First-principles data

With r2SCAN+rVV10, we obtain for demicheleite-(Cl) (bismuth sulfide chloride) [Pnma, #62] a S quadrupolar coupling constant C_Q (absolute value) of 7.13 MHz, a highest S NQR frequency of 3.87 MHz, a V_zz at the Cl nucleus of -8.31 ×10²¹ V/m², an EFG asymmetry (Cl) of 0.24, a Cl quadrupolar coupling constant C_Q (absolute value) of 16.4 MHz and a highest Cl NQR frequency of 8.28 MHz.

Calculations on VCr [Imma] with DFT-r2SCAN yield a Cr quadrupolar coupling constant C_Q (absolute value) of 1.51 MHz and a highest Cr NQR frequency of 0.802 MHz.

Calculations on tetragonal Mo2CrGe (molybdenum chromium germanide) [P42/mmc, #131] with DFT-r2SCAN yield a Cr quadrupolar coupling constant C_Q (absolute value) of 5.26 MHz, a highest Cr NQR frequency of 2.63 MHz, a V_zz at the Ge nucleus of 4.90 ×10²¹ V/m², an EFG asymmetry (Ge) of 0.45, a Ge quadrupolar coupling constant C_Q (absolute value) of 23.2 MHz and a highest Ge NQR frequency of 3.80 MHz.

Calculations on rhombohedral Ba2MgAu6Al intermetallic [R-3m, #166] with DFT-r2SCAN yield a Mg quadrupolar coupling constant C_Q (absolute value) of 13.1 MHz, a highest Mg NQR frequency of 3.94 MHz, a V_zz at the Al nucleus of 2.55 ×10²¹ V/m², an EFG asymmetry (Al) of 0.00, an Al quadrupolar coupling constant C_Q (absolute value) of 9.03 MHz and a highest Al NQR frequency of 2.71 MHz.

Calculations on CuMn3O8 [R-3m] with r2SCAN+U yield a Mn quadrupolar coupling constant C_Q (absolute value) of 25.6 MHz and a highest Mn NQR frequency of 6.98 MHz.

With r2SCAN+rVV10, we obtain for monoclinic C13H17BrN2O [P21, #4] a Br quadrupolar coupling constant C_Q (absolute value) of 44.2 MHz and a highest Br NQR frequency of 23.4 MHz.

Calculations on KHgMnBr6 [P-31c] with r2SCAN+U+rVV10 yield a Mn quadrupolar coupling constant C_Q (absolute value) of 3.62 MHz, a highest Mn NQR frequency of 1.09 MHz, a V_zz at the Br nucleus of -24.5 ×10²¹ V/m², an EFG asymmetry (Br) of 0.99, a Br quadrupolar coupling constant C_Q (absolute value) of 183 MHz and a highest Br NQR frequency of 106 MHz.

With DFT-r2SCAN, we obtain for tetragonal ZrNbIr6 intermetallic [P4/mmm, #123] a Nb quadrupolar coupling constant C_Q (absolute value) of 1.74 MHz and a highest Nb NQR frequency of 0.291 MHz.

With r2SCAN+rVV10, we obtain for Cs2Mg2Te2Se [C2/m] a Mg quadrupolar coupling constant C_Q (absolute value) of 4.29 MHz, a highest Mg NQR frequency of 1.25 MHz, a V_zz at the Te nucleus of -9.04 ×10²¹ V/m², an EFG asymmetry (Te) of 0.43, a V_zz at the Se nucleus of 12.4 ×10²¹ V/m² and an EFG asymmetry (Se) of 0.33.

With r2SCAN+rVV10, we obtain for orthorhombic NiMn2Se5 (nickel manganese selenide) [Cmcm, #63] a Mn quadrupolar coupling constant C_Q (absolute value) of 11.2 MHz and a highest Mn NQR frequency of 3.28 MHz.

With DFT-r2SCAN, we obtain for monoclinic La2Pd2Ge (lanthanum palladium germanide) [C2/c, #15] a Pd quadrupolar coupling constant C_Q (absolute value) of 355 MHz, a highest Pd NQR frequency of 106 MHz, a V_zz at the Ge nucleus of 4.64 ×10²¹ V/m², an EFG asymmetry (Ge) of 0.14, a Ge quadrupolar coupling constant C_Q (absolute value) of 22.0 MHz and a highest Ge NQR frequency of 3.66 MHz.

Calculations on monoclinic NiPtSb (nickel platinum antimonide) [P21/m, #11] with DFT-r2SCAN yield a Sb quadrupolar coupling constant C_Q (absolute value) of 73.4 MHz and a highest Sb NQR frequency of 21.0 MHz.